a-InGaZnO₄ cooled at a rate of 270 × 10¹² K/s, O atom (neighbours Ga at 1.84 Å (which has 4 O), Ga at 1.86 Å (4 O), Zn at 2.06 Å (4 O); 3.56 Å from the defect) at an O vacancy holding one H (charge -1; as H on metal; the missing O was bonded to 2 In, 1 Ga and 1 Zn; nearest metals Ga at 1.8 Å, Zn at 1.9 Å, In at 2.3 Å, In at 3.5 Å and In at 3.6 Å) by HSE06 on r2SCAN geometries (remark: such values missed their lab check; a learned potential made the glass; metals trap two of the electrons, and in HSE06 such forms are almost never as stable as charge +1; includes a lasting rearrangement of the glass) -> quadrupole coupling C_Q of ¹⁷O 4.33 MHz, field-gradient asymmetry η 0.61
amorphous In-Ga-Zn-O (In:Ga:Zn = 10:1:1), O atom (bonded to 3 In; 3.95 Å from the defect) at interstitial H (charge +1; as a hydroxyl; nearest metals In at 2.6 Å, In at 2.7 Å, In at 2.8 Å, Ga at 3.0 Å and In at 3.2 Å) by LAK on r2SCAN geometries (remark: such values missed their lab check; a learned potential made the glass) -> quadrupole coupling C_Q of ¹⁷O 5.29 MHz
amorphous In-Ga-Zn-O (In:Ga:Zn = 3:1:1), O atom (bonded to 3 In at 2.09 to 2.21 Å), undefected host, quenched structure no. 4 by r2SCAN meta-GGA (remark: such values missed their lab check; a learned potential made the glass; the sign means little, as η is near 1) -> quadrupole coupling C_Q of ¹⁷O 1.62 MHz, field-gradient asymmetry η 0.99
amorphous In-Ga-Zn-O (In:Ga:Zn = 4:2:3), O atom (bonded to 4 Zn at 1.91 to 1.97 Å), undefected host, quenched structure no. 3 by HSE06 on r2SCAN geometries (remark: such values missed their lab check; a learned potential made the glass; the sign means little, as η is near 1) -> quadrupole coupling C_Q of ¹⁷O 2.06 MHz
amorphous In-Ga-Zn-O (In:Ga:Zn = 2:1:1), O atom (bonded to 2 In and 1 Ga; 2.60 Å from the defect) at an O vacancy holding one H (charge -1; as H on metal; the missing O was bonded to 1 In, 1 Ga and 2 Zn; nearest metals In at 1.8 Å, Zn at 2.0 Å, Zn at 2.3 Å, Ga at 2.7 Å and Ga at 3.5 Å) by HSE06 on r2SCAN geometries (remark: such values missed their lab check; a learned potential made the glass; it may ionize in a larger cell; metals trap two of the electrons, and in HSE06 such forms are almost never as stable as charge +1; the sign means little, as η is near 1) -> quadrupole coupling C_Q of ¹⁷O -3.56 MHz
amorphous In-Ga-Zn-O (In:Ga:Zn = 3:2:1), O atom (of a hydroxyl; neighbours Ga at 2.05 Å (which has 6 O), In at 2.26 Å (5 O), In at 2.54 Å (5 O); H at 0.984 Å; 0.98 Å from the defect) at interstitial H (charge +1; as a hydroxyl; nearest metals Ga at 2.4 Å, In at 2.6 Å, Zn at 2.6 Å, Ga at 2.8 Å and In at 3.1 Å) by HSE06 on r2SCAN geometries (remark: such values missed their lab check; a learned potential made the glass) -> quadrupole coupling C_Q of ¹⁷O -5.19 MHz, field-gradient asymmetry η 0.59
amorphous In-Zn mixed oxide with a molar In-to-Zn ratio of 1:1, O atom (bonded to 3 In and 1 Zn; 2.46 Å from the defect) at an O vacancy holding two H (charge 0; as two H on metals; the missing O was bonded to 3 In and 1 Zn; nearest metals Zn at 1.9 Å, In at 2.1 Å, In at 2.2 Å, In at 2.7 Å and Zn at 3.2 Å) by r2SCAN meta-GGA (remark: such values missed their lab check; a learned potential made the glass) -> quadrupole coupling C_Q of ¹⁷O 1.36 MHz, field-gradient asymmetry η 0.67
amorphous In-Ga-Zn oxide (In:Ga:Zn = 1:3:6), O atom (bonded to 2 Ga and 1 Zn; 3.03 Å from the defect) at interstitial H (charge -1; as H on metal; nearest metals Zn at 1.7 Å, In at 1.9 Å, Zn at 2.8 Å, Zn at 2.9 Å and Zn at 3.2 Å) by HSE06 on r2SCAN geometries (remark: such values missed their lab check; a learned potential made the glass; usually not the lowest form at this charge) -> quadrupole coupling C_Q of ¹⁷O 4.12 MHz